compound & case & theory & remark & Fermi-referenced Hf 4f binding energy of the solid minus the vacuum-referenced value for HfF4 gas [eV] \\
\hline
m-phase HfO2(010) film between TiN(001) contacts with 7.5 added oxygen atoms per square nanometer & mean line of the regular Hf atoms 3 to 5.5 Å from the metal in the monoclinic HfO2(010) in a stack & PBEsol ΔSCF on r2SCAN geometries & one small model of the interface; the oxide's binding energies are probably too high & -8.76 \\
slab of orthorhombic Hf0.5Zr0.5O2 between the (001) faces of two tungsten electrodes, with a further 6.0 O atoms per square nanometre & Hf atom (bonded to 7 O at 2.09 to 2.27 Å; 2.3 Å from the defect's centre; 2.8 Å into the orthorhombic Hf0.5Zr0.5O2 from the electrode's outer plane that the polarization points away from) at an O vacancy (3.9 Å into the orthorhombic Hf0.5Zr0.5O2 from the electrode's outer plane that the polarization points away from) in a stack & r2SCAN ΔSCF & atoms' shifts narrowly missed their lab check; one small model of the interface; the stack has a lower, rebuilt form; includes a wider rearrangement of the stack; a final state screened by an electron from the metal, up to 1 eV under the poorly screened one; the oxide's binding energies are probably too high & -8.61 \\
monoclinic HfO2(010) between Pt(111) electrodes & Hf atom (bonded to 7 O at 2.06 to 2.29 Å; 5.1 Å into the monoclinic HfO2(010) from the electrode's outer plane) in a stack & r2SCAN ΔSCF & atoms' shifts narrowly missed their lab check; one small model of the interface; the oxide's binding energies are probably too high & -8.59 \\
TaN(001)/m-HfO2(001)/TaN(001) MIM structure & Hf atom (bonded to 5 O at 2.02 to 2.25 Å and 1 N at 2.20 Å; 2.4 Å into the monoclinic HfO2(001) from the electrode's outer plane) in a stack & r2SCAN ΔSCF & atoms' shifts narrowly missed their lab check; one small model of the interface; the stack has a lower, rebuilt form; a final state screened by an electron from the metal, up to 1 eV under the poorly screened one; the oxide's binding energies are probably too high & -8.43 \\
monoclinic HfO2(010) between W(110) electrodes with 5.6 more O per nm² & Hf atom (bonded to 6 O at 2.01 to 2.30 Å and 1 N at 2.26 Å; bonded to the added N; 2.7 Å into the monoclinic HfO2(010) from the electrode's outer plane) at interstitial N (1.7 Å into the monoclinic HfO2(010) from the electrode's outer plane) in a stack & r2SCAN ΔSCF & atoms' shifts narrowly missed their lab check; one small model of the interface; atoms move off their sites; a final state screened by an electron from the metal, up to 1 eV under the poorly screened one; the oxide's binding energies are probably too high & -9.28 \\